DFT results

* melt-quenched amorphous InGaZnO4 (quench rate 3 K/ps), In atom (with a share of the trapped electrons; neighbours O at 2.11, 2.21, 2.23 and 2.35 Å; nearest metal Zn at 2.58 Å; 2.5 Å from the defect) at interstitial H (charge -1; as a hydroxyl; nearest metals In at 2.5 Å, In at 2.5 Å, In at 2.7 Å, Zn at 2.8 Å and Zn at 2.8 Å): r2SCAN ΔSCF (remark: not checked against measurements; a learned potential made the glass; it may ionize in a larger cell; metals trap two of the electrons, and in HSE06 such forms are almost never as stable as charge +1; includes a lasting rearrangement of the glass; without the cell's charged background, about 0.2 eV higher per unit of positive charge) XPS chemical shift ΔEb of the In 3d level relative to its mean in the defect-free film -0.79 eV